Simulation summary

Compound  Space group  Case  Method  Result
monoclinic Li3Ba2TaN4(100)  C2/c, no. 15  -  r²SCAN  surface energy σ 0.86 J m-2
Y2MgGe2  P4/mbm  (211) surface  GGA-PBEsol  electron work function 3.64 eV
VAs  Cmcm  -  r²SCAN  maximum on-site magnetic moment 1.56 μB; volume magnetization μ_0M 0.00 T; abs(P(E_F)) 0.00 %; energy of the lowest non-ferromagnetic order relative to the ferromagnetic state -93 meV per magnetic atom
Sr2YCu3O7  Pmmm  -  r2SCAN+rVV10  net magnetic moment μ 0.00 μB per atom
orthorhombic HfGeTe4(041)  Cmc2_1, no. 36  -  r2SCAN+rVV10  surface energy σ 0.27 J m-2
orthorhombic Cu7Ag(001)  Pmmm, no. 47  -  r²SCAN  H2O adsorption energy ΔE_ads in the molecular state from r2SCAN -0.50 eV
hexagonal PaSc3  P-6m2, no. 187  -  GGA-PBEsol  crystallographic density D_x 6.53 g cm⁻³; energy above the lowest-energy combination of other phases 26 meV atom⁻¹; total density of states (TDOS) at E_F 1.74 per eV per atom
YNiAg  Cmcm  (001) surface, no spin  r²SCAN  surface energy σ 1.29 J m-2
monoclinic MgFeGe2O6  C2/c, no. 15  -  r2SCAN+U  net magnetic moment μ 0.00 μB per atom
tetragonal SrGaAlS4  P4/nbm, no. 125  -  r²SCAN  shear modulus of elasticity 24 GPa; E-modulus 61 GPa
orthorhombic Sc2ZrCo(041)  Cmcm, no. 63  no spin  r²SCAN  surface energy σ 1.47 J m-2
tetragonal Ba3Hf2O7  I4/mmm, no. 139  -  r²SCAN  elongation ratio of the Wulff shape 1; Wulff shape flatness 1.787; area fraction of the dominant facet family in the Wulff shape 47 %; average surface energy of the equilibrium crystal shape 0.89 J m-2; formation energy of a 5 nm nanoparticle -3.397 eV atom⁻¹; sphericity of the Wulff shape 0.85